PET-OMat-S (machine-learned potential) gives GaAlZn2Mg12 (P4/mmm) a transverse wave speed cT in a polycrystalline solid of 2.575 km s⁻¹ and a θD from the mean sound velocity of 313.0 K. r2SCAN gives Pd2Te3(10-10) (P-3m1) (d_slab = 14.2 Å) a work function Φ of 4.85 eV. optB88-vdW gives Au-site Mo in Au2Nb3 (I4/mmm) (site fraction 1/10) a D(E) averaged from about 0.4 eV below to about 0.4 eV above EF of 0.759 states/eV per atom. rSCAN gives Si-site Ge in InMgSiN3 (Cc) (site fraction 1/8) a calculated widest gap in the density of states around EF of 2.468 eV and a calculated energy of the lowest unoccupied state relative to the highest occupied state of 2.468 eV.